DFT results

Eu2Pt2NiC6 (Cmmm) | PBE+U | energy of formation: 0.61 eV per atom
PtNiAl$_{3}$ (P3m1, trigonal) | GGA-PBEsol | energy of formation: -0.80 eV per atom
PbTaNb$_{2}$O$_{6}$ (Amm2, orthorhombic) | DFT-LDA | energy of formation: -2.27 eV per atom
HfIrSi$_{2}$ (Pmma, orthorhombic) | GGA-PBE | energy of formation: -0.54 eV per atom
zinc-blende ZnS (F$\bar{4}$3m, cubic) | rev-vdW-DF2 (remark: doubtful: it includes the strain energy of another functional's geometry) | energy of formation: -0.93 eV per atom [expt.: formation enthalpy = -206 kJ/mol (sphalerite, 298 K)]
SrAl$_{2}$ZrO$_{6}$ (R32, rhombohedral) | DFT-LDA (remark: doubtful: it includes the strain energy of another functional's geometry) | energy of formation: -3.38 eV per atom
Hf$_{3}$TiN$_{4}$ (R$\bar{3}$m, rhombohedral) | rVV10 (remark: doubtful: it includes the strain energy of another functional's geometry) | energy of formation: -1.76 eV per atom
MnZnTe2 (P-4m2) | revPBE (remark: doubtful: it includes the strain energy of another functional's geometry) | energy of formation: -0.33 eV per atom
BaSrRu2O6 (P4/mmm) | SevenNet-0 (machine-learned potential) | energy of formation: -1.76 eV per atom
BiSbS$_{3}$ (C2, monoclinic) | GGA-PBEsol (remark: doubtful: it relaxed to a cell whose proportions differ from the given one's by over 8%) | energy of formation: -0.26 eV per atom
CdHgS$_{2}$ (R3m, rhombohedral) | GGA-PBE | energy of formation: -0.38 eV per atom
ZrTaVSi$_{6}$ (P2, monoclinic) | GGA-PBEsol | energy of formation: -0.57 eV per atom